First-principles data

Within r2SCAN+rVV10, the reaction Ge-Se + HF → Ge-F + H-Se of one molecule with one Ge-Se bond in amorphous GeSe2 (at one 2.56 Å bond picked for a low transition state, with the attacked Ge bonded to 2 Se, and the leaving Se to 2 Ge at an angle of 111° to the bond) (remark: a learned potential made the glass; other bonds change too) is found to have a zero-point energy (ZPE) contribution to the transition state energy, referenced to the isolated molecule and the empty glass of 0.03 eV. Within optB88-vdW//rev-vdW-DF2, the reaction SiH4* → SiH3* + H* on Si-terminated Mo3Si(110) precovered with 3.0 CO per nm² (1.35 nm² cell) (remark: the same calculation in rev-vdW-DF2 missed its lab check on clean surfaces' barriers; the top lies below the separated reactants or products) is found to have an activation energy from the adsorbed reactant of 0.20 eV, an Ea of the reverse step, with the products adsorbed apart as the reference of -0.03 eV, a saddle-point energy with respect to the gaseous reactant of -1.04 eV and a TS energy shift, covered minus clean surface, gas-referenced of 0.00 eV.